{"compound": "LiHgBr3", "space_group": "C2/m", "system": "biaxial ε∥ = +1%, (001) plane", "method": "r²SCAN+D3(BJ)", "lattice constant a [Å]": 13.54, "lattice constant b [Å]": 4.005, "lattice constant c [Å]": 10.81, "density [g/cm³]": 5.074, "mean distance to the nearest neighbour [Å]": 2.600, "shortest distance from Li to its first shell of neighbours [Å]": 2.595}